PBEsol on HSE06 geometries gives Ge on Si's site next to interstitial O in β-Si3N4 (P63/m) (charge -1, spin 1/2, about C1 symmetry, nucleus: N with 3 Si at 1.73 to 1.75 Å, 4.88 Å from the atom with the most spin) (remark: this charge is never the stable one) an isotropic ¹⁴N hyperfine coupling a of 1.35 MHz, an axial ¹⁴N hyperfine coupling b (A∥ = a + 2b) of 0.71 MHz, a quadrupole coupling eQVzz/h of ¹⁴N of -2.29 MHz and a net spin on the atom (in its Voronoi cell) of 0.013 electrons.